Simulation summary

Formula; Space group; Theory; Field gradient Vzz (Y) [×10²¹ V/m²]; Field gradient's asymmetry (Y); Field gradient Vzz (Ni) [×10²¹ V/m²]; Field gradient's asymmetry (Ni); Quadrupole coupling size (Ni) [MHz]; Highest NQR line (Ni) [MHz]
NiYSb; P6₃mc, no. 186; r2SCAN; 0.90; 0.00; -0.31; 0.00; 1.23; 0.614